formula; system; functional; remark; energy required for desorption of the etch product [eV]
CoCl2(10-14) with an extra CoCl2 formula unit; reaction Co(THF)2* + 2 Cl* → CoCl2(THF)2(g) at the added Co atom (originally bonded to 4 Cl), periodic surface cell, 1.49 nm² in area; RPBE//r2SCAN+rVV10; "not checked against measurements; its electronic state is in doubt"; -0.06
amorphous HfOF2 (a-HfOF2); reaction Hf(C2H5)* + 3 F* → Hf vacancy + HfF3(C2H5)(g) at a top Hf atom (originally bonded to 6 F), periodic surface cell, 1.39 nm² in area; rev-vdW-DF2//r2SCAN+rVV10; "not checked against measurements; a state may be metastable; one site of one small amorphous model"; 2.17
fluorinated rutile SnO2(110) (9.3 F/nm²); reaction Sn(acnac)3* + F* → Sn vacancy + SnF(acnac)3(g) (acnac = 4-iminopent-2-en-2-olate) at a top Sn atom (originally bonded to 5 O and 1 F), periodic surface cell, 1.29 nm² in area; rev-vdW-DF2//r2SCAN+rVV10; "not checked against measurements; a state may be metastable; crowded by its periodic images; sensitive to the slab's thickness"; 3.34
GaF3(01-12) at its fivefold site; reaction Ga(OiPr)2* + F* → Ga vacancy + GaF(OiPr)2(g) at a top Ga atom (originally bonded to 5 F), periodic surface cell, 2.01 nm² in area; ωB97M-V//r2SCAN+rVV10; "not checked against measurements; a state may be metastable"; 4.96
clean β-Ga2O3(010); reaction Ga(OiPr)3* + 3 H* (on O) → Ga vacancy holding 3 H + Ga(OiPr)3(g) at a top Ga atom (originally bonded to 3 O), periodic surface cell, 1.37 nm² in area; HSE06-D3(BJ)//r2SCAN+rVV10; "not checked against measurements; the surface is metastable, as it has a lower form"; 4.98
fluorinated monoclinic ZrO2(-111), with 18.0 F per nm²; "reaction Zr(dmae)* + 3 F* → Zr vacancy + ZrF3(dmae)(g) (dmae = 2-dimethylaminoethoxide) at a top Zr atom (originally bonded to 6 F; already out on the surface, 6.4 Å from its lattice site), in a rebuilt form of the surface, 1.33 nm² cell"; HSE06-D3(BJ)//r2SCAN+rVV10; "not checked against measurements; the surface has many rebuilt forms, and lower ones may exist; the surface is metastable, as it has a lower form"; 3.17
α-AlF3(01-12) at its sixfold site; reaction Al(NMe2)* + 2 F* → Al vacancy + AlF2(NMe2)(g) at a top Al atom (originally bonded to 6 F), 1.92 nm² cell; RPBE//r2SCAN+rVV10; not checked against measurements; 2.52
bare α-Fe2O3(01-12); reaction Fe(HCOO)3* + 3 H* (on O) → Fe vacancy holding 3 H + Fe(HCOO)3(g) at a top Fe atom (originally bonded to 5 O), 1.35 nm² cell; r2SCAN+rVV10; "not checked against measurements; a state may be metastable; the last uptake includes an O atom's return to its site"; 4.55